First-principles data

* wurtzite GaN, Be substituting for Ga next to F substituting for N, charge +1, atom: Be with 3 N at 1.70 to 1.71 Å, part of the defect: HSE06 ΔSCF on r2SCAN geometries (remark: such values missed their lab check, which had only other elements) Be 1s core-level shift with respect to Be_Ga in the -1 charge state 1.11 eV
* beta-Ga2O3 (C2/m), Be substituting for Ga next to Cl substituting for O, charge 0, on the Ga site with 4 O at 1.84 to 1.87 Å and the O site with 3 Ga at 1.84 to 1.94 Å, atom: Be with 3 O at 1.59 to 1.63 Å and 1 Cl at 2.21 Å, part of the defect: HSE06 ΔSCF on r2SCAN geometries (remark: such values missed their lab check, which had only other elements) Be 1s core-level shift with respect to Be_Ga in the -1 charge state 0.57 eV
* w-AlN, Be substituting for Al next to S substituting for N, charge 0, atom: Be with 3 N at 1.76 to 1.77 Å and 1 S at 2.12 Å, part of the defect: HSE06 ΔSCF on r2SCAN geometries (remark: such values missed their lab check, which had only other elements) Be 1s core-level shift with respect to Be_Al in the -1 charge state 0.42 eV